At the DFT (LDA) level, h-BN-like Al0.75Sc0.25N with 6.25% Hf and 2.08% compensating vacancies on the cation sublattice, constrained to be planar (epitaxially strained to the (0001) plane of the wurtzite phase at -2% biaxial strain, single Al32Sc12Hf3N48 SQS) (remark: not checked against measurements) shows a lattice constant a of 3.193 Å and a lattice constant c of 4.518 Å.

According to DFT (LDA), layered hexagonal (held flat) ZnO with Na on 4.17% of the cation sites and compensating vacancies on 2.08% of the O sites (stress-free, one quasi-random Zn46Na2O47 cell) (remark: not checked against measurements) has a lattice constant a of 3.391 Å and a lattice constant c of 4.402 Å.